| crystal | symmetry | theory | formation enthalpy [eV atom⁻¹] |
|---|---|---|---|
| cubic Cd₃In₂Si₃O₁₂ | Ia3̄d, no. 230 | DFT-HSE06 | -2.06 |